Crystal, Method, Remark, Result
twin boundary on (10-13) in WC-type MoP, RPBE, not checked against measurements, grain boundary energy 1.274 J/m²
"the asymmetric 34.3° tilt grain boundary about [110], (-6 6 5)/(1 -1 -3) in bcc Mo", DFT-PBEsol, not checked against measurements, grain boundary energy 2.15 J/m²
the Σ9 (5 5 11)/(1 1 13)[1-10] asymmetric tilt grain boundary in fcc Cu, DFT-PBEsol, the same calculation in r2SCAN missed its lab check; may depend on the cell's size, grain boundary energy 0.710 J/m²
(111)[1-10] symmetric tilt grain boundary in θ-CuAl2, RPBE, not checked against measurements; a lower structure may exist; sensitive to the k-points, grain boundary energy 0.387 J/m²
twin boundary on (43-73) in WC-type TaN, DFT-PBEsol, not checked against measurements, grain boundary energy 2.737 J/m²
asymmetric 52.2° grain boundary (5 -11 3)/(-5 -9 7) (Σ31) in fluorite CoSi2, DFT-r2SCAN, not checked against measurements; may depend on the cell's size, grain boundary energy 1.32 J/m²
Σ57 (871)[-111] symmetric tilt grain boundary in fcc Al, DFT-PBEsol, the same calculation in r2SCAN missed its lab check; may depend on the cell's size, grain boundary energy 0.388 J/m²
the Σ83 (119)[1-10] symmetric tilt grain boundary in fcc Ir, DFT-PBEsol, the same calculation in r2SCAN missed its lab check, grain boundary energy 1.898 J/m²
the Σ21 (4-21)[11-2] symmetric tilt grain boundary in fcc Rh, DFT-r2SCAN, this method missed its lab check, grain boundary energy 1.465 J/m²; excess volume per area 0.31 Å
Σ29 (730)[001] symmetric tilt grain boundary in bcc Fe, DFT-r2SCAN, this method missed its lab check; r2SCAN probably overstates its magnetism, grain boundary energy 1.525 J/m²; excess volume per area 0.37 Å
the (101)[010] symmetric tilt grain boundary in rutile SnO2, RPA, not checked against measurements; a coarse k-mesh, grain boundary energy 0.132 J/m²
Σ75 (7-51)[11-2] symmetric tilt grain boundary in CsCl-type RhAl, DFT-r2SCAN, not checked against measurements, grain boundary energy 1.647 J/m²; excess volume per area 0.42 Å
(210) twin boundary in m-ZrO2, DFT-HSE06, not checked against measurements, grain boundary energy 1.692 J/m²
(20-23)[1-210] symmetric tilt grain boundary of hcp Os, DFT-r2SCAN, this method missed its lab check, grain boundary energy 2.248 J/m²; excess volume per area 0.31 Å
(201) boundary between β-Sn grains tilted symmetrically about [010], DFT-PBEsol, the same calculation in r2SCAN missed its lab check; a lower structure may exist; may depend on the cell's size; the boundary is a wide layer; sensitive to the k-points, grain boundary energy 0.220 J/m²
(31-43) twin in hcp Ru, RPBE, the same calculation in r2SCAN missed its lab check, grain boundary energy 1.880 J/m²
asymmetric 61.9° grain boundary (1 -5 5)/(-7 -1 1) (Σ17) in L12 Al3Lu, RPBE, not checked against measurements; may depend on the cell's size, grain boundary energy 0.6 J/m²
the Σ77 (645)[11-2] symmetric tilt grain boundary in CsCl-type NiAl, DFT-PBEsol, not checked against measurements; a lower structure may exist; may depend on the cell's size, grain boundary energy 1.034 J/m²
Σ39 (752)[-111] symmetric tilt grain boundary in diamond-cubic Si, DFT-PBEsol, not checked against measurements, grain boundary energy 0.536 J/m²
the asymmetric 42° grain boundary (0 0 -1)/(0 2 -3) in FeB-type TiSi, DFT-r2SCAN, not checked against measurements, grain boundary energy 1.57 J/m²
Σ19 (331)[1-10] symmetric tilt grain boundary in CsCl-type RuAl, DFT-PBEsol, not checked against measurements, grain boundary energy 1.682 J/m²
(-212) twin boundary in m-HfO2, DFT-r2SCAN, not checked against measurements; may depend on the cell's size, grain boundary energy 1.406 J/m²; excess volume per area 0.27 Å
Σ13 (31-40)[0001] symmetric tilt grain boundary in hcp Ti, DFT-PBEsol, the same calculation in r2SCAN missed its lab check; a lower structure may exist; the boundary is a wide layer; the boundary was relaxed in a higher electronic state, grain boundary energy 0.528 J/m²
Σ29 (423)[11-2] symmetric tilt grain boundary in rock-salt TiN, DFT-r2SCAN, not checked against measurements, grain boundary energy 2.505 J/m²; excess volume per area 0.50 Å